DFT results

Calculations on the etch step *Ga + *OH + HI(g) → *Ga-I + H2O(g) (HI turning OH into H2O) on hydroxylated β-Ga2O3(010), with 5.8 terminal OH and 5.8 bridging OH per nm² (1.37 nm² cell) with r²SCAN+rVV10 (remark: the saddle covers only a later part of the step) yield a Ga-I distance at the transition state (a bond that the reaction forms) of 3.42 Å, a O-H distance at the transition state (a bond that the reaction forms) of 0.98 Å, an iodine–hydrogen separation in the transition state for the bond that breaks of 2.86 Å and an oxygen–gallium separation in the transition state for the bond that breaks of 2.04 Å.